Calculated properties

Formula	Space group	Case	Functional	Remark	Result
the reaction 5 MoH2Cp2(g) + 3 SiH4(g) → Mo5Si3(s) + 10 CpH(g) + 6 H2(g)	-	-	ωB97M-V with measured sublimation enthalpies and rev-vdW-DF2's formation energy of the solid	this method missed its lab check	reaction enthalpy at 298 K -5.44 eV
the reaction RhCl3* → RhCl2* + Cl* on Al/Rh-terminated RhAl(110) precovered with 11.9 H per nm²	-	1.01 nm² cell	harmonic transition-state theory on r2SCAN+rVV10//rev-vdW-DF2	the same calculation in rev-vdW-DF2 missed its lab check on clean surfaces' barriers; any barrier to entering the layer is left out; may be too fast, as any rise to the separated fragments isn't counted	log10 of the reaction probability per collision from the gas (300 °C, if the layer doesn't block it) 0.0
alpha-quartz silica	-	sulfur–boron complex (SO–BSi), charge +2, spin 1/2, about C1 symmetry, nucleus: O with 1 S at 1.58 Å and 1 Si at 1.74 Å, 1.58 Å from the atom with the most spin	r2SCAN on HSE06 geometries	-	quadrupole coupling eQVzz/h of ¹⁷O -9.60 MHz; net spin on the atom (in its Voronoi cell) 0.187 electrons
oxygen interstitial (O_i) in amorphous In-Zn oxide with In:Zn = 1:3	-	averaged over sites	HSE06 (relaxed in HSE06)	a learned potential made the glass; not checked against measurements; it may sooner change its charge at some sites; a lower hop is often missed	lowest single-hop barrier (charge -2, the spare oxide ion moves on) 0.69 eV
N on O's site with added H near the interface of amorphous Al2O3 on amorphous InGaZn4O7	-	6.4 Å into the amorphous InGaZn4O7 from interface 1	HSE06	one site in one model; a nearby site is lower; a lower state of another sort isn't counted; includes a wider rearrangement of the stack; an unsure charge correction; not checked against measurements	binding energy (positive if bound) relative to interstitial H 6.9 Å into the amorphous InGaZn4O7 (Fermi level at the VBM of amorphous InGaZn4O7) -0.54 eV
magnesium oxide	#225	vacancy–nitrogen complex (VMg–NO), charge +1, spin 1, about Cs symmetry, nucleus: O with 6 Mg at 2.09 to 2.18 Å, 2.81 Å from the atom with the most spin, mean of 2 alike	HSE06	-	principal ¹⁷O hyperfine value (smallest in size) 0.57 MHz; principal ¹⁷O hyperfine value (middle in size) 0.76 MHz; principal ¹⁷O hyperfine value (largest in size) -4.55 MHz; core-polarization part of the isotropic ¹⁷O hyperfine coupling 1.18 MHz
non-crystalline In–Ga–Zn oxide with [In]:[Ga]:[Zn] = 2:1:2	-	O atom (bonded to 4 In; 3.81 Å from the defect) at an O vacancy holding one H (charge +1; as H on metal; the missing O was bonded to 1 In, 1 Ga and 1 Zn; nearest metals Ga at 1.9 Å, Zn at 2.2 Å, Zn at 2.7 Å, In at 3.0 Å and Ga at 3.7 Å)	HSE06 on r2SCAN geometries	such values missed their lab check; a learned potential made the glass	quadrupole coupling C_Q of ¹⁷O -3.32 MHz
the intermediate in the aqueous cleavage of the Si-N bond of Si(SiH3)3-NHSiH3 (a cluster model of silicon-rich nitride) by HF2⁻	-	3 further explicit waters, etchant at 1 mol/L, associative path; at this point: adduct	B3LYP-D4/C-PCM	-	Si-N distance (bond to the leaving group) 2.242 Å; Si-F distance (new bond) 1.765 Å; angle between the new bond and the bond to the leaving group 179 degrees